First-principles data

## InGaSTe, neutral Te-on-S antisite in a sheet, 36-atom cell
SOGGA results
remark: doubtful
EA: 4.27 eV